| Formula | Space group | System | Theory | Remark | Result |
|---|---|---|---|---|---|
| cubic perovskite BaZrO3 | - | - | HSE | doubtful | hole effective mass (harmonic mean over directions) 1.205 m₀ |
| CsVCl6 | C2/m, monoclinic | - | r²SCAN | doubtful | hole effective mass (harmonic mean over directions) 2.182 m₀ |
| SeO2 | Pmc2_1, orthorhombic | -1% biaxial strain in the (010) plane | LDA | - | hole effective mass (harmonic mean over directions) 2.173 m₀; total energy per atom referenced to zero strain 0.781 meV/atom; average in-plane stress (tensile positive) -0.794 GPa |
| C6H8Al2O4 | P-1, triclinic | +2% uniaxial strain along [001] | rMS-RPBEl | doubtful | hole effective mass (harmonic mean over directions) 1.293 m₀ |
| RaSrBiSbO6 | F-43m, cubic | - | GGA-PBEsol | - | hole effective mass (harmonic mean over directions) 0.648 m₀ |
| AcCd2BiO6 | R3, rhombohedral | -2.4% biaxial strain in the (0001) plane | r²SCAN | doubtful | hole effective mass (harmonic mean over directions) 3.017 m₀ |
| MgZn4STe4 | I-4m2 | - | LDA | - | hole effective mass (harmonic mean over directions) 0.235 m₀ |
| C12H12N2Te2 | P-1, triclinic | - | r2SCAN+rVV10 | - | hole effective mass (harmonic mean over directions) 1.259 m₀ |
| AlGaNb2O8 | Cm, monoclinic | +0.5% uniaxial strain along [001] | r²SCAN | doubtful | hole effective mass (harmonic mean over directions) 2.609 m₀ |
| C14H10Ga2Cl4O4 | P-1, triclinic | - | HSE06+D3(BJ) | doubtful | hole effective mass (harmonic mean over directions) 7.826 m₀ |
| SiI3At | Pmn2_1, orthorhombic | at 2 GPa | mTASK | - | hole effective mass (harmonic mean over directions) 0.884 m₀ |
| Pb2Lu2O5 | P4/mmm | on the lattice of Ba2Lu2O5 | LDA | - | hole effective mass (harmonic mean over directions) 0.624 m₀ |
| CuC2N3 | Pnma | - | GGA-PBEsol | doubtful | hole effective mass (harmonic mean over directions) 1.950 m₀ |
| CaCdMo2O8 | I-4, tetragonal | on the lattice of SrCaMo2O8 | vdW-DF-C09 | - | hole effective mass (harmonic mean over directions) 2.484 m₀ |
| BaFeSO6 | P312, trigonal | - | rSCAN | doubtful | hole effective mass (harmonic mean over directions) 2.957 m₀ |
| TiPtSn2S8 | P2/m, monoclinic | - | r2SCAN+D3(BJ) | - | hole effective mass (harmonic mean over directions) 0.883 m₀ |